DFT results

- MoP [P-6m2]: SevenNet-0 (machine-learned potential) formation enthalpy -0.64 eV per atom
- Co2Pd2Ag5Sn3 [P3m1]: MACE-MPA-0 (machine-learned potential) formation enthalpy -0.01 eV per atom
- LiMnAs [P4/nmm]: PET-OMat-S (machine-learned potential) (remark: not the ground state) formation enthalpy -0.34 eV per atom
- TiWGe2Si2 [F222]: DFT (r2SCAN) (remark: doubtful: it includes the strain energy of another functional's geometry) formation enthalpy -0.20 eV per atom
- ordered TaWS0.5Se3.5 [Pm]: rev-vdW-DF2 (remark: doubtful: it includes the strain energy of another functional's geometry) formation enthalpy -0.71 eV per atom
- SnGe2S6 [C2]: DFT (r2SCAN) formation enthalpy -0.34 eV per atom
- ordered In0.5Ga0.5BiO3 [R3]: WC formation enthalpy -1.46 eV per atom
- chalcopyrite AgInSe2 [I-42d]: PET-MAD-S 1.6+D3(BJ) (machine-learned potential) formation enthalpy -0.50 eV per atom; vs expt.: formation enthalpy = -241.8 kJ/mol
- BiSbS2I2 [Pmn21]: PBE+D3 formation enthalpy -0.53 eV per atom
- Ni4InSb [P-6m2]: DFT (PBE) (remark: doubtful: it includes the strain energy of another functional's geometry) formation enthalpy -0.05 eV per atom
- BaLa2HfO6 [P21/c]: SevenNet-l3i5+D3(BJ) (machine-learned potential) formation enthalpy -3.38 eV per atom
- HfZrSi4 [Pmma]: MACE-MPA-0 (machine-learned potential) formation enthalpy -0.62 eV per atom